DFT results

[r2SCAN+rVV10] Ca5Al6 (space group Cmmm): net moment = 0.0 μB per atom
[the Boltzmann equation for a metal (on r2SCAN's electron-phonon coupling, with PBEsol's spin-orbit correction)] Rh3Sn2Ge (space group P-6), spin-orbit: if heavy: phonon-limited resistivity at 300 K in r2SCAN, with any correction for spin-orbit coupling = 11.52 μΩ cm, phonon-limited resistivity at 300 K along the best direction in r2SCAN, with any correction for spin-orbit coupling = 4.29 μΩ cm, ratio of the highest to the lowest resistivity by direction in r2SCAN, with any correction for spin-orbit coupling = 17.09, mean free path of electrons at 300 K in r2SCAN, with any correction for spin-orbit coupling = 13.0 nm, Drude lifetime of the electrons at 300 K = 14.5 fs, resistivity at 300 K of a square wire 8 nm wide in r2SCAN, with any correction for spin-orbit coupling = 6.6 μΩ cm
[r²SCAN] WC-type vanadium mononitride (space group P-6m2), (20-21) slab: surface energy = 3.2 J/m²
[an independent-particle absorption spectrum with spin-orbit coupling (r2SCAN, with HSE06's shift)] Ca2Bi2O7 (space group Imma), gap: HSE06, wavelength: 430, thickness: 400: calculated height of the onset of absorption above the band gap with spin-orbit coupling = 0.26 eV, refractive index at 430 nm with spin-orbit coupling = 2.37, birefringence at 430 nm with spin-orbit coupling = 0.060
[r2SCAN+rVV10] Ag3PTe4 (space group Pmn21): volume = 30 Å³ per atom
[r2SCANh] MgTe (space group Fm-3m): electronic permittivity = 7.24, lowest optical vibration at Γ = 142 cm⁻¹, highest vibration at Γ, with the longitudinal shift = 256 cm⁻¹
[Meep, on r2SCAN with the gap of HSE06] Pb2ScSbO6 (space group R3), gap: HSE06, wavelength: 193, period: 100, width: 30, height: 150: wire-grid extinction ratio at 193 nm = 41.0 dB, wire-grid transmittance at 193 nm = 27 %
[r²SCAN] Sr4Ge3O10 (space group I4/mmm): electronic permittivity by r2SCAN = 4.02